With RPBE on r2SCAN geometries, we obtain for the point defect Re_Si in dinickel silicide [Pnma] (remark: not checked against measurements) a Re impurity formation energy, referenced to bulk Re and bulk Si of 3.18 eV.
With PBEsol ΔSCF on r2SCAN geometries, we obtain for the point defect Ta_Ga in CuAu-I ordered InGaAs2 [P-4m2] (In and Ga in alternate (001) planes (the real alloy is mostly random), charge +2, atom: In with 4 As at 2.61 to 2.70 Å, 4.2 Å from the defect) (remark: such values missed their lab check, which had only other elements; one k-point can split like atoms by about 0.3 eV) an In 3d core-level binding energy shift from the defect-free crystal of 0.43 eV.